Calculated properties

PBEsol ΔSCF on r2SCAN+rVV10 geometries run on Ru(0001)-p(2×2)-O (θ = 1/4, hcp sites), surface Ru atom (bonded to O and 9 Ru, and to Cl of the adsorbate; 1.1 Å below the adsorbate-free surface's top heavy atom; one of 4 alike) beside reacted PCl3 (split into ClP (on O and Ru) and 2 × Cl (on Ru)), adsorbed at an areal density of 0.99/nm² (remark: its lab check passed, but had no case like this; other products may be lower) finished: binding energy of the Ru 3d5/2 photoemission line (zero at the Fermi level, calibrated using one measured line) = 280.12 eV, Ru 3d5/2 relative binding energy (substrate line set to zero) = 0.13 eV